| compound | system | method | remark | ionization potential [eV] |
|---|---|---|---|---|
| WSe2 | 2D sheet, on the lattice of WS2 | HSE06@PBE | - | 5.14 |
| MgSnBr6 | 2D sheet | PBE+D3(BJ) | - | 6.92 |
| ZrS2 | 2D sheet, +1.5% uniaxial strain along a shortest lattice vector | PBE0@PBE | - | 7.35 |
| GeSnS2Se2 | 2D sheet, on the lattice of ZrSnS2Se2 | HSE06 | - | 6.68 |
| CuAlI4 | sheet, +0.5% biaxial strain in its plane | PBE+D3(BJ) | - | 4.75 |
| MgI2 | sheet, +0.8% uniaxial strain in its plane, at right angles to a shortest lattice vector | PBE+D3(BJ) | - | 6.35 |
| WSSe | 2D sheet, +3% uniaxial strain in its plane, at right angles to a shortest lattice vector, other dimensions held | PBE0@PBE | - | 5.97 |
| SnPtS4 | sheet | HSE06 | - | 6.75 |
| CoNiBr4 | sheet | r²SCAN | - | 6.39 |
| SiF4 | 2D sheet | r2SCAN+SOC | - | 11.24 |
| Bi2S3 | 2D sheet | PBEsol | - | 6.39 |
| SnPt2SSe5 | 2D sheet | PBEsol | doubtful | 5.59 |
| MoSe2 | 2D sheet, -1% biaxial strain in its plane | LDA | - | 5.53 |
| CdHgBr4 | 2D sheet | PBE+D3 | - | 7.06 |
| WMoS2Se2 | 2D sheet, +0.8% biaxial strain in its plane | HSE06 | - | 5.90 |
| Mo2SSe3 | sheet, +1.5% uniaxial strain along a shortest lattice vector | vdW-DF-cx | doubtful | 5.44 |
| GeSb2Se4 | 2D sheet, -0.75% biaxial strain in its plane | rev-vdW-DF2 | doubtful | 5.76 |
| Ga2SeS | sheet | HSE06 | doubtful | 6.49 |
| Cd2ZnCl6 | 2D sheet, +2.4% biaxial strain in its plane | HSE06 | - | 8.82 |
| CdBrI | 2D sheet, +1.6% biaxial strain in its plane | r²SCAN | doubtful | 6.99 |
| NiBr2 | 2D sheet | LDA | - | 5.67 |
| TlGaSSe | 2D sheet | PBE+D4 | doubtful | 5.69 |
| SnGeTe2 | 2D sheet | r²SCAN | doubtful | 4.24 |
| BiSbTe3 | sheet | LDA | - | 5.47 |
| SnPtSe4 | sheet | revPBE | - | 5.33 |
| CaH4ZnO4 | 2D sheet | WC | - | 4.38 |
| In4AlGaSe6 | 2D sheet | PBE | doubtful | 5.96 |
| Ge2SeTe | 2D sheet, -1% uniaxial strain in its plane, at right angles to a shortest lattice vector | PBE0@PBE | - | 4.70 |
| PbSnO2 | sheet, +2% uniaxial strain in its plane, at right angles to a shortest lattice vector | MS2 | - | 4.81 |
| InSe | sheet | PBE+D2 | - | 6.14 |
| GeSb2S4 | 2D sheet | PBE | doubtful | 5.05 |
| GeBiSbTe4 | sheet | PBE | doubtful | 5.21 |